First-principles data

Compound & Symmetry & System & Theory & Remark & Result \\
\hline
In4Ga2P3As3 & P-4m2, tetragonal & neutral In antisite on the As site (In_As) (next to 4 Ga), simulation box of 24 atoms & HSE12s & doubtful: the moment doesn't fit the electron count, so bands are partly filled on this k-mesh & theoretical gap between the highest occupied and lowest unoccupied levels 0.000 eV; net spin magnetic moment per cell 1 μ_B; largest atomic spin magnetic moment 0.206 μ_B \\
In3Ga4AsSb6 & Cm, monoclinic & - & hybrid DFT (HSE06) & - & theoretical gap between the highest occupied and lowest unoccupied levels 0.024 eV \\